Within r2SCAN+rVV10, amorphous Sb₂₃Te₇₇ (remark: a learned potential made the glass) is found to have a mass density ρm of 5.894 g/cm³, a Young modulus of 21.8 GPa, a mean coordination number (MCN) of 2.57 and a formation energy of 0.0431 eV per atom.
amorphous Ge₄₀Se₅₂Te₈ was studied in r2SCAN with HSE06's shift (remark: a learned potential made the glass; this method failed a lab check: Tauc gap, between like materials), where its calculated optical gap E_opt from Tauc extrapolation equals 1.04 eV.
glassy 79.5SiO2·15.1B2O3·5.4Li2O was studied in r2SCAN with HSE06's shift (remark: a learned potential made the glass), where its calculated optical gap E_opt from Tauc extrapolation equals 7.66 eV and its refractive index at 633 nm equals 1.486.
Within r2SCAN with HSE06's shift, amorphous Ge₃₈Sb₁₅Se₂₆Te₂₁ (remark: a learned potential made the glass) is found to have a refractive index at 1550 nm of 4.400.
amorphous Hf₀.₃₉Al₀.₃₂Ta₀.₂₉O₁.₉₈₅ was studied in DFT (r2SCAN) (remark: a learned potential made the glass), where its DC dielectric constant equals 16.7.
Within r2SCAN+rVV10, glassy 65.8SnO2·24.2Ga2O3·9.9WO3 (remark: a learned potential made the glass) is found to have a mass density ρm of 6.174 g/cm³, a Young modulus of 121 GPa, a mean cationic coordination number ⟨CN⟩ of 5.36, a mean bond distance of 1.994 Å and a formation energy of -1.87 eV per atom.
amorphous Zr36Hf26La26Mg12 oxide was studied in DFT (r2SCAN) (remark: a learned potential made the glass), where its DC dielectric constant equals 22.6.
Within r2SCAN+D3, amorphous As24Sb6Se70 (remark: a learned potential made the glass) is found to have a formation energy of -0.0168 eV per atom.
amorphous Si₀.₃₇Sr₀.₃₇Al₀.₂₆O₁.₅ was studied in r2SCAN with HSE06's shift (remark: a learned potential made the glass), where its calculated optical gap E_opt from Tauc extrapolation equals 5.91 eV and its refractive index at 633 nm equals 1.621.
Within r2SCAN with HSE06's shift, amorphous Zr86Hf14 oxynitride with 22% N (remark: a learned potential made the glass) is found to have a calculated optical gap E_opt from Tauc extrapolation of 3.48 eV and a refractive index at 633 nm of 2.429.
Within r2SCAN+rVV10, amorphous As₂₁Sb₄₅Se₈Te₂₆ (remark: a learned potential made the glass) is found to have a mass density ρm of 5.785 g/cm³, a Young modulus of 24.6 GPa, a mean coordination number (MCN) of 2.87, a mean bond distance of 2.790 Å and a formation energy of 0.0442 eV per atom.
Within DFT (r2SCAN), amorphous Si₀.₅Y₀.₃₃Al₀.₁₇OxNy (N/(N+O) = 0.32) (remark: a learned potential made the glass) is found to have a DC dielectric constant of 10.8.
amorphous As₃₉Sb₁₁Se₃₃Si₁₇ was studied in DFT (r2SCAN) (remark: a learned potential made the glass), where its DC dielectric constant equals 12.1.
Within r2SCAN with HSE06's shift, amorphous Al₀.₅₉Sr₀.₂₂Si₀.₁₉O₁.₄₈₅ (remark: a learned potential made the glass) is found to have a calculated optical gap E_opt from Tauc extrapolation of 5.69 eV and a refractive index at 633 nm of 1.624.
amorphous Al₀.₅₉Ti₀.₂₉Zr₀.₁₂O₁.₇₀₅ was studied in r2SCAN with HSE06's shift (remark: a learned potential made the glass), where its calculated optical gap E_opt from Tauc extrapolation equals 4.20 eV and its refractive index at 633 nm equals 1.987.
amorphous Hf₀.₅₁Ti₀.₃₃Y₀.₁₆O₁.₉₂ was studied in DFT (r2SCAN) (remark: a learned potential made the glass), where its DC dielectric constant equals 22.3.